DFT results

* HF on fluorinated cubic bixbyite In₂O₃(111) with F_br at 3.4 nm⁻², associative (non-dissociative) adsorption at 0.56 nm⁻²: r²SCAN+rVV10 (remark: partly dissociated, with a bond stretched by over 18%; at best metastable, as a reacted form is lower in r2SCAN+rVV10; a bond of the surface opens) net charge of the adsorbed species by Bader partitioning -0.03 e, adsorption-induced change in vacuum level, ΔE_vac 0.15 eV
* beta-Si₃N₄ (space group #176), N vacancy paired with substitutional P on the Si site (VN–PSi), charge -1, spin 1/2, on the N site with 3 Si at a mean 1.74 Å, about C1 symmetry, nucleus: N with 3 Si at 1.72 to 1.81 Å, 3.3 Å from the atom with the most spin: PBEsol on HSE06 geometries (remark: this charge is never the stable one) a_iso(¹⁴N) 31.0 MHz, ¹⁴N dipolar HFCC A_dip (A∥ = A_iso + 2A_dip) 1.51 MHz, ¹⁴N NQCC -2.13 MHz, spin-up minus spin-down electron count in the atom's Voronoi cell 0.047 electrons